Computed values

When an isolated sheet of rhombohedral thallium(I) oxide [R3̄m, rhombohedral] (2-layer) is calculated with LDA, the theoretical minimum direct energy gap is 0.672 eV.
We ran HISS on As substituting for Si (site 2 of 3) in CoSi4 [P3121] (1 in 24) and found that its N(E) within ~0.4 eV of E_F is 0.145 states/eV per atom.
When tetragonal Rb₂KTcO₄ [I4̄, tetragonal] is calculated with SevenNet-l3i5 (machine-learned potential) (remark: without LO-TO splitting), the highest phonon wavenumber at q = 0 (without LO–TO splitting) is 727 cm-1.
When orthorhombic Mo₁₀B₅C [F222, orthorhombic] (two widely spaced dopants) is calculated with r²SCAN (remark: doubtful: the cell, or its vacuum, may be too small for this result), the defect pairing energy (negative when pairing is favourable) is -0.022 eV.
When orthorhombic K₂HfH₂F₄ [Amm2, orthorhombic] is calculated with rSCAN (remark: doubtful), the hole effective mass (harmonic mean over directions) is 3.034 m_e.
We ran r²SCAN+D3(BJ)+SOC on tetragonal Au₃Ag₂ [P4/m, tetragonal] and found that its N(E) within ~0.2 eV of E_F is 0.249 states/eV per atom.
When the (101) surface plane of tetragonal Y₅AuCu₄ [P4/mmm, tetragonal] (10.2 Å thin film) is calculated with N12, the N(E) within ~0.2 eV of E_F is 0.704 states/eV per atom.
We ran r²SCAN+SOC on the (112̄0) surface plane of hexagonal ZrNbW₂N₄ [P6̄m2, hexagonal] (4.4 Å thin film) and found that its theoretical bandgap energy is 0.0 eV.
When an isolated sheet of monoclinic GeSbTe₃ [P2₁/m, monoclinic] (2-layer) is calculated with SOGGA (remark: doubtful), the N(E) within ~0.2 eV of E_F is 0.540 states/eV per atom.
When a neutral H interstitial in Ge3C2 [Imm2] (30-atom cell) is calculated with LDA, the N(E) within ~0.4 eV of E_F is 0.084 states/eV per atom.
When the (010) surface plane of β-RbCO₂ (16.9 Å thin film) is calculated with LDA (remark: doubtful), the workfunction is 4.1 eV.
We ran r²SCAN on tetragonal PdAuSn₄ [P4/mmm, tetragonal] and found that its lattice parameter a is 4.648 Å and its cell parameter along the c axis is 6.647 Å.
When hexagonal Zr₄SnC₂Se [P6̄m2, hexagonal] is calculated with GGA-PBEsol (remark: without LO-TO splitting), the highest phonon wavenumber at q = 0 (without LO–TO splitting) is 565 cm-1.
When a W substitutional on Mo (8-fold site) in tetragonal V₄Mo₃Co [P4/mmm, tetragonal] (sublattice concentration 1/12) is calculated with GGA-PBEsol, the N(E) within ~0.4 eV of E_F is 0.937 states/eV per atom, the spin polarization ratio near the Fermi energy is 8.21 %, the net spin magnetization integrated over the cell is 3.882 μB and the largest local magnetic moment (spin contribution) is 0.879 μB.
We ran r²SCAN on neutral interstitial Ge in orthorhombic Fr₂GeP₂ [Ibam, orthorhombic] (30-atom supercell, elemental reference states) and found that its formation energy E_f is 2.1 eV.
When an As substitutional on Sb (13-fold site) in rhombohedral Ti₂Fe₃Sb₂ [R3m, rhombohedral] (sublattice concentration 1/8) is calculated with HSE, the theoretical widest gap in the density of states around E_F is 1.724 eV and the theoretical HOMO-LUMO gap is 1.724 eV.
When the (101̄0) surface plane of trigonal IrPt₂ [P3̄m1, trigonal] (12.0 Å thin film) is calculated with MS0, the workfunction is 5.6 eV.
When orthorhombic NiSn₂ [Pnma, orthorhombic] is calculated with GGA-PBEsol, the volume is 20 Å3/atom.
We ran SevenNet-l3i5 (machine-learned potential) on monoclinic Sc₃Ag₂Ga₄ [C2/m, monoclinic] and found that its minimum optical phonon frequency ω_min at the Γ point (imaginary modes negative) is 38.18 cm-1.
We ran SevenNet-0 (machine-learned potential) on ZnBi2O6 [P-31m] and found that its volume is 13 Å3/atom.
When the (010) surface plane of monoclinic Hg₂Zn₃S₄Se [Cm, monoclinic] (5.9 Å thin film) is calculated with GGA-PBEsol, the surface energy σ is 0.4 J/m².
When the (110) surface plane of tetragonal Ta₃W₄Mo [P4/mmm, tetragonal] (4.5 Å thin film) is calculated with r²SCAN+SOC, the N(E) within ~0.2 eV of E_F is 1.300 states/eV per atom.
When the (010) surface of FeBi2F8 [C2/m] (11.0 Å film) is calculated with r²SCAN, the E_vac − E_CBM is 3.2 eV.
We ran SCAN+rVV10 on trigonal Ti₃SiCN [P3̄m1, trigonal] and found that its N(E) within ~0.4 eV of E_F is 0.323 states/eV per atom.
When Y2MnAsO8 [I-4m2] is calculated with r²SCAN+rVV10 (remark: doubtful: it includes the strain energy of another functional's geometry), the heat of formation is -2.7 eV atom⁻¹.
We ran BEEF-vdW on Ca2Cu4Zn3Al [P-4m2] and found that its N(E) within ~0.4 eV of E_F is 0.451 states/eV per atom.
We ran r²SCAN+D3(BJ) on the (112̄0) surface plane of trigonal CdZn₂S₂Te [P3m1, trigonal] (4.1 Å thin film) and found that its ionization potential (IP) is 6.0 eV.
We ran PET-OMat-S (machine-learned potential) on a neutral Mg vacancy in KNaMg2Bi2 [P4mm] (24-atom cell, from the pure elements) and found that its formation energy E_f is 1.7 eV.
When neutral interstitial Ni in rhombohedral AgNiTe₂ [R3̄m, rhombohedral] (28-atom supercell) is calculated with LDA, the N(E) within ~0.4 eV of E_F is 0.578 states/eV per atom.
When As2SO2 [C2] is calculated with PBEsol+D3(BJ) (remark: doubtful: it includes the strain energy of another functional's geometry), the ΔE_mix vs. C2 As₂O₃ and C2 As₂S₃ is 64.18 meV/atom.
When monoclinic CaTaNb₂O₈ [Cm, monoclinic] is calculated with PBEsol+DMFT, the theoretical bandgap energy is 0.0 eV.
We ran r²SCAN-L on a neutral H interstitial in Hf4C3S [R-3m] (32-atom cell, from the pure elements) (remark: doubtful: it includes the strain energy of another functional's geometry) and found that its formation energy E_f is 1.1 eV.